Calculated properties

Compound; Case; Method; Remark; Result
IrCl3* + B* → IrCl2* + BCl* on Ir(111) predosed to 21.3 B per nm²; supercell area of 1.03 nm²; rev-vdW-DF2; "this method missed its lab check on clean surfaces' barriers; the saddle has no imaginary mode on a rigid slab; the surface itself rearranges; the layer rearranges into a higher form than its reference, and a lower one may exist; the search may have missed a lower arrangement of the layer; the barrier may be too low, as DFT didn't follow the whole path; the clean surface's value is doubtful"; energy of the transition state less that on the clean surface, both relative to the gas -0.90 eV
beta-gallium oxide; Te incorporated on the O sublattice, charge +1, spin 1/2, on the O site with 3 Ga at a mean 1.91 Å, about Cs symmetry, nucleus: Ga with 6 O at 1.94 to 2.10 Å, 4.37 Å from the atom with the most spin, mean of 2 alike; r²SCAN on HSE06 geometries; "this charge is never the stable one; the isotropic part lacks core polarization; in a test radical the isotropic part was over 25% off the all-electron value"; "isotropic ⁶⁹Ga hyperfine coupling a 22.0 MHz; axial ⁶⁹Ga hyperfine coupling b (A∥ = a + 2b) 2.67 MHz"
one N atom replacing one O atom in amorphous Ga-Zn oxide (Ga:Zn atomic ratio 1:1); on a threefold-coordinated O site with Ga (1.86, 1.87 Å) and Zn (1.93 Å) neighbors in the pristine host; HISS; "a learned potential made the glass; not checked against measurements, and a related check on crystals missed; one site in one model"; "transition level below conduction band (+1/-1) 2.10 eV; transition level above valence band (+1/-1) 1.97 eV"
AlN (P63mc) with Sn on 1.39% of the Al sites (6.7×10²⁰ cm⁻³); periodic array of neutral dopants, at the undoped r2SCAN lattice, no spin-orbit coupling; LAK on r²SCAN geometries; not checked against measurements; "shift of the valence band edge on doping (aligned at the host's cores) -0.002 eV; spectral weight kept by the valence band edge 93 %; share of the valence band edge on Sn 0.9 %; spin splitting of the valence band edge (minority minus majority) 0.022 eV"
bixbyite indium oxide; Tc incorporated on the In sublattice, charge +1, spin 3/2, on the In site with 6 O at a mean 2.18 Å, about S6 symmetry, nucleus: O with 4 In at 2.12 to 2.23 Å, 4.08 Å from the atom with the most spin, mean of 6 alike; DD-PBE0 on HSE06 geometries; -; "isotropic ¹⁷O hyperfine coupling a -1.88 MHz; axial ¹⁷O hyperfine coupling b (A∥ = a + 2b) -0.32 MHz; quadrupole coupling eQVzz/h of ¹⁷O -1.26 MHz; net spin on the atom (in its Voronoi cell) 0.009 electrons"
SiH3 adsorbed on Si-terminated Mo3Si(110) precovered with 17.7 Mo per nm²; supercell area of 1.35 nm²; RPBE//rev-vdW-DF2; "the same calculation in rev-vdW-DF2 missed its lab check on clean surfaces; an adsorbed state may be short-lived"; "formation energy (against SiH4(g) and H2(g)) -0.70 eV; change in adsorption energy from the clean surface (positive if weaker) -0.03 eV"
bare RuAl(110) surface; ordered monolayer of the sulfonic acid C18H38O3S (R-SO3H → RSO3* + ½ H2, R = octadecyl), surface density 3.99 molecules per nm², 1 in each cell; optB88-vdW on rev-vdW-DF2 geometries; "not checked against measurements; r2SCAN+rVV10's magnetism here may be an artefact"; reaction energy per molecule (from the uncoated surface and the gas, negative if favourable) -3.82 eV
a-InGaZnO (In:Ga:Zn = 3:2:1); O atom (bonded to 1 Ga and 2 Zn at 1.84 to 1.92 Å), non-defective cell, melt-quench realization 4; LAK on r²SCAN geometries; "such values missed their lab check; a learned potential made the glass"; quadrupole coupling C_Q of ¹⁷O 4.89 MHz